DFT results

ZnGaInO<sub>4</sub> (space group P2/m, No. 10), rhenium substituting for gallium, ordered-cation model, N↑ − N↓ equivalent to 1 μB at q = +3 and 2 μB at q = +2 by HSE (remark: from an extrapolated curve; such barriers missed their lab check, and real ones can be far lower) → classical hole-capture energy barrier from the crossing of the configuration-coordinate curves, initial charge +2 0.01 eV
TiSi (space group Pnma, No. 62), interstitial nitrogen atom by r²SCAN → Ω<sub>rel</sub> (supercell size: 192 sites) 5.7 Å3, minimum interatomic distance between the defect atom and Ti 1.94 Å, Bader net charge of the nitrogen atom forming the defect -1.84 e
Ti<sub>2</sub>N (space group P4<sub>2</sub>/mnm, No. 136), aluminum substituting for nitrogen, chemical potentials bounded by the elemental phases or spontaneous vacancy formation, competing compounds not considered by RPBE on r²SCAN geometries (remark: not checked against measurements) → Al impurity formation energy in the Ti-rich limit, referenced to bulk Al 3.24 eV, Al impurity formation energy in the N-rich limit, referenced to bulk Al 6.79 eV
α-cristobalite SiO<sub>2</sub>(101) slab bearing 4.9 single silanols (≡Si-OH) per square nanometer of surface, band of the rock of CH3 bonded to C (the 2nd highest in wavenumber of 4 such; 4 modes per cell) at the reacting site after the step O-H* + Mo(NtBu)2(NMe2)2 → O-Mo(NtBu)2(NMe2)* + HNMe2, 1.6 nm² supercell by r²SCAN+rVV10 (remark: such values missed their lab check in r2SCAN+rVV10; the product may have lower forms) → mean harmonic wavenumber weighted by IR intensity 1040 cm⁻¹, harmonic band position after H → D exchange 828 cm⁻¹
aqueous C4H5NO4²⁻, singlet; ligand, in any protonation state: iminodiacetate by B3LYP-D4/C-PCM with no outer waters → d(N–H) of the most positively charged hydrogen 1.020 Å, zero-point energy correction 255.0 kJ mol⁻¹
4H-SiC, chlorine substituting for carbon adjacent to nitrogen substituting for carbon, 4H polytype, charge 0, on the C site with 4 Si at 1.88 to 1.90 Å, atom: Si with 1 N at 1.78 Å, 2 C at 1.88 Å and 1 Si at 2.33 Å, 1.8 Å from the defect by PBEsol ΔSCF on r²SCAN geometries (remark: such values missed their lab check; the frozen core may make Si's shifts 10 to 20% too large) → Si 2p XPS chemical shift vs. the equivalent site in the defect-free crystal -0.10 eV, ΔE<sub>B</sub>(Si 2p) relative to the perfect-crystal Si site average -0.12 eV
NH<sub>2</sub>NH on CH<sub>2</sub>CHCH<sub>2</sub>-precovered Mo(110) (2.7 CH<sub>2</sub>CHCH<sub>2</sub>/nm²), 1.12 nm² surface supercell by r²SCAN+rVV10//rev-vdW-DF2 (remark: the same calculation in rev-vdW-DF2 missed its lab check on clean surfaces) → formation energy ΔE<sub>f</sub> with respect to gaseous NH<sub>3</sub> and H<sub>2</sub> 0.09 eV, shift in adsorption energy vs. the clean surface (positive if weaker) 0.44 eV
gas-phase oxidative addition Rh(Me-amd)(CO)2 + H2 → RhH2(Me-amd)(CO)2, Me-amd: N,N'-dimethylacetamidinate by ωB97M-V//ωB97X-D3(BJ) (remark: this method missed its lab check on activation energies) → activation enthalpy ΔH‡ at 298 K for the singlet pathway from isolated reactants 73.7 kJ mol⁻¹
non-crystalline ZrO<sub>2</sub> layer over a non-crystalline Al<sub>2</sub>O<sub>3</sub> underlayer, Zr atom (bonded to 6 O at 1.98 to 2.23 Å; 2.8 Å from the defect's centre; 1.1 Å into the amorphous ZrO2 from the interface) at interstitial H (charge +1; at the interface) in a stack by PBEsol ΔSCF on HSE06 geometries (remark: atoms' shifts narrowly missed their lab check; one small model of the interface) → ΔBE(Zr 3d) vs. the interior mean of defect-free amorphous ZrO<sub>2</sub> 0.45 eV, Zr 3d initial-state shift with respect to the average binding energy in the interior of the amorphous ZrO<sub>2</sub> without the defect 0.33 eV, total minus initial-state Zr 3d BE shift, both measured from the mean line inside the amorphous ZrO<sub>2</sub> with the defect absent 0.12 eV
one absorbed water molecule (undissociated or split into a hydroxyl pair) in an amorphous oxide with cation ratio In:Ga:Zn = 1:4:1, at a site beside a void where it rests at charge 0 as a whole molecule, with O bonded to In at 2.24 Å by HISS (remark: a learned potential made the glass; not checked against measurements, and a related check on crystals missed; one site in one model) → energy of two hydroxyls relative to the intact molecule 0.08 eV
Si dangling bond back-bonded to two Si and one O near the HfO<sub>2</sub>/Si(001) interface, 0.6 Å into the Si from interface 2, the lower (001) face of Si against HfO2, total charge 0, reaction: Si-H → bare Si + H in a nearby bond by r²SCAN (remark: one path at one site in one model; the same calculation in HSE06 missed its lab check) → forward activation energy 2.59 eV, reverse barrier 0.48 eV, ΔE<sub>rxn</sub> 2.10 eV
a single Ru adatom on one layer of pseudomorphic Mo on W(110) by GGA-PBEsol (remark: not checked against measurements; the added element's arrangement is assumed) → adatom migration barrier for hopping in the most favorable direction 0.745 eV
clean (110)-oriented RuAl surface, Ti atom (bonded to 4 O, and to Ru of the surface) of intact adsorbed Ti(OMe)4, adsorbate coverage of 1.00 per nm² by r²SCAN ΔSCF on r²SCAN+rVV10 geometries (remark: its lab check passed, but had no case like this; its calibration, in a metal, may not carry over; less sure for a transition metal in a compound) → Fermi-referenced Ti 2p3/2 XPS binding energy calibrated to a single measured peak 455.19 eV
8-formula-unit SrTiO<sub>3</sub> perovskite supercell with 4 Ca substituted for Sr, one special quasirandom structure, (001) film biaxially strained by +3%, Pm phase, pseudocubic a ≤ b by LDA (remark: not checked against measurements; for one orientation of the dopants) → unit-cell dimension a 3.937 Å, b lattice parameter 3.937 Å, unit cell parameter c 3.728 Å, cell volume per formula unit 57.79 Å3
the aqueous cleavage of the Si-Br bond of SiH(SiH3)2-Br (a cluster model of silicon after a halogen's etch) by acid hydrolysis with H3O⁺, 3 further explicit waters, etchant at 1 mol/L, associative path by ωB97M-V/SMD//B3LYP-D4 (remark: this method missed its lab check; no saddle was found, so a constrained structure stands in for it; probably too high, as the hydronium must stay beside the bond) → electronic energy ΔE of the first TS (formation of the silicon-oxygen bond) with the isolated reactants as zero -6.0 kJ mol⁻¹
gaseous IrBr4, name: iridium tetrabromide by PBE0-D3(BJ)//ωB97X-D3(BJ) (remark: not checked against measurements; a ground state's spin is unsure) → vertical ionization energy 8.91 eV, first adiabatic ionization energy 8.65 eV, vertical electron affinity EA_v 3.25 eV, adiabatic electron affinity E<sub>ea</sub> 4.25 eV
bismuth-doped ZrO<sub>2</sub> in the polar Pca2_1 phase, Bi on 12.5% of cation sites with compensating V_O on 3.12% of O sites, fully relaxed, single Zr<sub>28</sub>Bi<sub>4</sub>O<sub>62</sub> SQS by r²SCAN (remark: not checked against measurements) → a-axis length 5.369 Å, unit-cell parameter b 5.126 Å, c lattice parameter 5.153 Å
TiSi2 (space group Fddd), B trapped at a vacancy of Ti, B next to 4 Si and 2 Ti, including the vacancy's formation, B taken from α-rhombohedral B, removed Ti referred to the pure element by r²SCAN+rVV10 on rescaled r²SCAN geometries (remark: not checked against measurements) → solution energy E<sub>sol</sub> excluding zero-point energy 4.55 eV
amorphous In2O3, In atom (neighbours O at 2.09, 2.12, 2.14, 2.17 and 2.20 Å; nearest metal In at 3.09 Å; 2.15 Å from the defect) at an O vacancy (charge +2; the missing O was bonded to 3 In; nearest metals In at 2.2 Å, In at 2.6 Å, In at 2.7 Å, In at 3.4 Å and In at 3.7 Å) by LAK on r²SCAN geometries (remark: such values missed their lab check, which had only other elements; a learned potential made the glass; includes a lasting rearrangement of the glass) → QCC C_Q for In-115 303 MHz, EFG tensor asymmetry 0.54
Ti(N(CH3)2)2(CH3)Cl adsorbed on Al-terminated Al3Ti(110) by rev-vdW-DF2 → maximum Ti-N bond length within the adsorbate 2.27 Å, maximum C-N bond length within the adsorbate 1.49 Å, length of the Ti–Cl bond in the adsorbed state 2.43 Å
the reaction CH3NH* → CH2NH* + H* on N-terminated ε-TaN(10-11) by r²SCAN+rVV10//rev-vdW-DF2 (remark: the same calculation in rev-vdW-DF2 missed its lab check) → transition-state energy relative to the adsorbed reactant 0.99 eV
gas-phase dissociative electron attachment e⁻ + Si(NMe2)3(OiPr) → Si(NMe2)3 + OiPr⁻ by ωB97M-V//ωB97X-D3(BJ) (remark: not checked against measurements) → thermochemical threshold at 0 K 3.63 eV
interstitial Cl in a non-crystalline In-Ga-Zn mixed oxide (In:Ga:Zn = 1:1:2 by moles of metal), site-averaged, Fermi level at the conduction band minimum (n-type limit), ½Cl<sub>2</sub> reference by r²SCAN (remark: a learned potential made the glass; not checked against measurements) → charged-state formation energy (q = -1) -1.10 eV
NH<sub>2</sub> on the 2×1 reconstructed Si(100) surface terminated by one H per dimer atom, molecular adsorption, coverage 0.85 nm⁻² by r²SCAN+rVV10 (remark: not checked against measurements; at best metastable, as a reacted form is lower in r2SCAN+rVV10; a bond of the surface opens) → adsorption energy, defined as E(adsorbate/surface) − E(surface) − E(free adsorbate) -1.69 eV